Formula  Symmetry  System  Method  Remark  CQ(⁹³Nb) [MHz]
monoclinic HfO2  #14  niobium–sulfur complex (NbHf–SO), charge 0, spin 1/2, on the O site with 3 Hf at a mean 2.08 Å, about C1 symmetry, nucleus: Nb with 6 O at 2.09 to 2.23 Å and 1 S at 2.31 Å, part of the defect and with the most spin  DD-PBE0 on HSE06 geometries  not checked against measurements  87.1